HSE12s predicts that tetragonal Be₂SnPbAs₄ [I-4] (at a pressure of 1 GPa) has a computed band gap of 0.56 eV. PBEsol predicts that monoclinic Si₇C [Pm] ((100) biaxial strain, ε = +2%) has a computed band gap of 0.00 eV.